Calculated properties

LaCu$_{2}$BiO$_{2}$Se$_{2}$ (#99), (100) plane strained biaxially by +0.5%
functional: r²SCAN
E(ε) − E(0): 0.412 meV per atom
average in-plane normal stress (+ tensile, − compressive): 0.734 GPa

3R-MoS$_{2}$, [11-20] axis strained uniaxially by +1.5%
functional: r2SCAN+D3(BJ)
E(ε) − E(0): 2.461 meV per atom
uniaxial normal stress (compression negative): 3.044 GPa

AgLi$_{2}$LaP$_{2}$ (#164), [0001] axis strained uniaxially by -1.5%
functional: PBEsol
E(ε) − E(0): 1.533 meV per atom
uniaxial normal stress (compression negative): -1.885 GPa

InGa$_{3}$P$_{2}$Sb$_{2}$ (#115), (001) plane strained biaxially by -3%
functional: r²SCAN
E(ε) − E(0): 15.95 meV per atom
average in-plane normal stress (+ tensile, − compressive): -3.437 GPa

CdZnSnSe$_{4}$ (#82), biaxially strained by +2% in the (001) plane, cell otherwise fixed
functional: PBEsol
E(ε) − E(0): 4.582 meV per atom
average in-plane normal stress (+ tensile, − compressive): 1.325 GPa

Pd$_{4}$PtAg$_{4}$ (#139), [001] axis strained uniaxially by -1%
functional: PET-OMat-S (machine-learned potential)
E(ε) − E(0): 0.362 meV per atom
uniaxial normal stress (compression negative): -0.675 GPa

SrCa3S4 (P4/mmm), -1.5% uniaxial strain along [110]
functional: PET-OMat-S (machine-learned potential)
E(ε) − E(0): 2.019 meV per atom
uniaxial normal stress (compression negative): -1.809 GPa

Si$_{7}$C (#38), under +1.12% shear between [100] and [001]
functional: MACE-MPA-0 (machine-learned potential)
E(ε) − E(0): 0.411 meV per atom
shear stress τ: 0.667 GPa

Hf$_{2}$SiO (#194), (0001) plane strained biaxially by +1.5%
functional: PET-OMat-S (machine-learned potential)
E(ε) − E(0): 4.451 meV per atom
average in-plane normal stress (+ tensile, − compressive): 2.677 GPa

Mg3ZnSeTe3 (Cm), +0.75% biaxial strain in the (100) plane
functional: r²SCAN
E(ε) − E(0): 0.847 meV per atom
average in-plane normal stress (+ tensile, − compressive): 0.585 GPa

AlB4N5 (I-4m2), -2% uniaxial strain along [110]
functional: PBEsol
E(ε) − E(0): 4.326 meV per atom
uniaxial normal stress (compression negative): -9.984 GPa

Ta (#229), [001] axis strained uniaxially by +1%
functional: EAM (force field)
E(ε) − E(0): 0.835 meV per atom
uniaxial normal stress (compression negative): 1.526 GPa